Computed values

Al at a Σ = 13 (431)[-111] symmetric tilt GB in face-centred cubic Cu, 1 solute atom per 0.98 nm² / RPBE (remark: the same calculation in r2SCAN missed its lab check) / segregation energy from a substitutional site in bulk Cu (negative if bound) (most stable site) -0.11 eV